Calculated properties

Task: estimate the r2SCAN+rVV10 result for the (11-20) La3YO6 surface (P3m1) (5.8 Å thin film) (remark: doubtful: it includes the strain energy of another functional's geometry).
Answer: surface energy 1.41 J/m2